Computed values

crystal  case  theory  remark  segregation energy from a substitutional site in bulk Ru (negative if bound) [eV]
Mg atom at the [1-100]-axis symmetric tilt grain boundary on the (11-21) plane of hcp Ru  X_Ru substitutional at the GB, distance to GB plane 0.7 Å, one X atom per 0.84 nm²  r2SCAN  this method missed its lab check  -0.60